Formula  Space group  System  Theory  Remark  Result
Pd3Tl  I4/mmm  -  r²SCAN  -  V/N 16.6 Å3/atom
YNiB4  Cmmm  -  r²SCAN  -  formation energy -0.57 eV/atom
Ga recoil in Si under +1.5% strain  -  -  VASP (LDA)  -  threshold displacement energy 7.92 eV; Frenkel pair energy 5.25 eV; energy barrier for return 0.662 eV; volume change due to lattice relaxation around the pair -10.0 Å³
Sn–O–La complex in polar HfO2 (3-fold coordinated O, Δμ(O) = −2 eV)  -  -  VASP (HSE06 single points, Freysoldt)  -  trap depth of the first electron 0.842 eV; optical trap depth of the first electron 2.11 eV; binding energy E_b -0.00182 eV
MgTi3C2  P63/mmc  -  r²SCAN  -  V/N 13.7 Å3/atom
CaZn26S27  F-43m  -  r²SCAN  -  net magnetic moment μ 0.00 μ_B/atom
WB2P4  P63mc  (0001) surface  r²SCAN  -  γ_surf 1.58 J m-2
gallium-doped 4H-SiC with a doping concentration of 10^20.15 cm⁻³, grown at 1600 °C and anion share 1  -  -  VASP (PBEsol with hybrid band edges)  in holes, at the solubility limit  log10 of the doping limit per cubic centimeter 15.26
HfN/(AlN)_8/GaN stack at −2.4% strain with In in atomic layer 4 of the channel  -  -  Ours   (PBE)  planes in order from the GaN  sheet electron density 31.5 10¹²/cm²; average Φ_B 1.50 eV; min. buckling of a nitride atomic layer 0.61 Å; depth of the two-dimensional electron gas 8.08 Å; intersubband spacing 1.17 eV
NaHf4P5  C2/m  -  r²SCAN  -  formation energy -1.24 eV/atom
CaCeBi2O6  P2/m  -  HSE06  -  E_g^HSE06 2.71 eV
LiNb2O4  P-3m1  -  r²SCAN  -  formation energy -2.53 eV/atom
L10 PtZn  P4/mmm  (101) surface  GGA-PBE  -  γ_surf 1.26 J m-2
KAcO2  R-3m  -  r²SCAN  -  formation energy -2.79 eV/atom
Ba2AuGe  Pmma  -  GGA-PBE  -  ρ_calc 6.62 g/cm3; E_hull (compound itself excluded from the hull) 40 meV per atom; cohesion energy 3.28 eV/atom; density of states at the Fermi energy 0.59 per eV per atom
Ba3NiRh  R3m  (0001) surface  r2SCAN+rVV10  -  γ_surf 0.35 J m-2